Computed values

* iron cobalt arsenide (FeCoAs) (space group P-62m), (0001) face, terminated by Co3As2 over Fe3As: r²SCAN work function 5.01 eV
* intermetallic Sc3AuGa5(10-10) surface (space group P-62m), terminated by Sc over Ga: r²SCAN work function 3.68 eV
* CaPdSi (space group P21/c), (010) surface, ending in CaPdSi over CaPdSi: r²SCAN work function 3.47 eV
* intermetallic HfNiPtCu(001) surface (space group I-4m2), terminated by HfCu over NiPt: r²SCAN work function 4.21 eV
* intermetallic Pt2In3(10-10) surface (space group P-3m1), terminated by PtIn over PtIn: r²SCAN work function 4.38 eV
* intermetallic Er5Au2Bi(001) surface (space group I4/mcm), terminated by Bi over 2 Er: r²SCAN work function 4.40 eV
* titanium iron nickel antimonide (Ti2FeNiSb2) (space group R3m), (10-11) face, terminated by Sb over Ti and Ni: r²SCAN work function 4.60 eV
* ScCo6Al5 (space group Cmmm), (001) surface, ending in half a plane of ScAl2 over 3 Co: r²SCAN work function 3.24 eV
* La4PSe3(110) surface (space group Cmmm), terminated by a half layer of Se over 2 La: r²SCAN+rVV10 work function 4.06 eV
* barium antimonide (BaSb3) (space group C2/m), (100) face, terminated by Sb over 2 Sb: r²SCAN+rVV10 work function 3.98 eV
* intermetallic SmCoIn5(001) surface (space group P4/mmm), terminated by SmIn over 2 In: r²SCAN work function 3.44 eV
* plutonium silicide (Pu3Si2) (space group P21/c), (100) face, terminated by Si over Pu: r²SCAN work function 3.41 eV
* manganese palladium antimonide (MnPdSb4) (space group P2/m), (001) face, terminated by Sb over Pd: r²SCAN work function 4.64 eV
* intermetallic ZrRh2Pt(100) surface (space group P4/mmm), terminated by a half layer of RhPt over ZrRh: r²SCAN work function 4.41 eV
* La5AgZn4 (space group P4/mmm), (100) surface, ending in AgZn4 over 5 La: r²SCAN work function 4.01 eV
* lithium ytterbium copper phosphide (LiYbCu2P2) (space group P-3m1), (01-11) face, terminated by Li over Cu: r²SCAN work function 2.98 eV
* Nb6O (space group C2/m), (010) surface, ending in 2 Nb over 2 Nb: r²SCAN work function 3.46 eV
* Er2RuIn (space group P4/mmm), (001) surface, ending in Er over Ru: r²SCAN work function 2.88 eV
* Sr8Al7 (space group P213), (110) surface, ending in Sr over Sr (out of SrAl), Sr, Al (out of SrAl) and 2 Al: r²SCAN work function 2.47 eV
* copper mercury indium telluride (CuHgInTe3) (space group Cm), (20-1) face, terminated by Te over Cu: r²SCAN+rVV10 work function 4.33 eV
* scandium telluride (Sc8Te3) (space group C2/m), (001) face, terminated by a half layer of Te over Sc and ScTe: r²SCAN work function 3.63 eV
* intermetallic Cu3Sn(001) surface (space group I4/mmm), terminated by 2 Cu over CuSn: r²SCAN work function 4.30 eV
* intermetallic YbMn4Al8(100) surface (space group I4/mmm), terminated by Al over Al and 4 Mn: r²SCAN work function 4.42 eV
* intermetallic SmAu2Al2(001) surface (space group P4/nmm), terminated by Au over 2 Al: r²SCAN work function 4.66 eV
* cubic Laves phase LaAl2 (space group Fd-3m), (111) surface, ending in half a plane of Al over La: r²SCAN work function 2.67 eV
* Heusler Co2NbAl(111) surface (space group Fm-3m), terminated by Co over Al: r²SCAN work function 3.86 eV
* C15b YMgNi4(111) surface, terminated by a half layer of Ni over Mg: r²SCAN work function 3.49 eV
* iron boride (Fe5B2) (space group Cmmm), (001) face, terminated by 3 Fe over Fe2B2: r²SCAN work function 4.03 eV
* palladium silicide(100) surface (space group Pnma), terminated by Pd over Pd and 2 Si: r²SCAN work function 4.72 eV; vs observed: Pd2Si (P-62m): work function = 5.1 eV
* 21R-silicon carbide(01-12) surface, terminated by Si over C, Si, C and Si: r²SCAN work function 4.97 eV; vs observed: SiC (phase not stated): work function = 3.5 eV (thermionic emission)
* magnesium chromium rhodium boride (Mg2CrRh5B2) (space group P4/mbm), (100) face, terminated by B over Rh: r²SCAN work function 4.95 eV
* ThCr2Si2-type ScCo2Si2(001) surface, terminated by a half layer of Sc over Si: r²SCAN work function 3.26 eV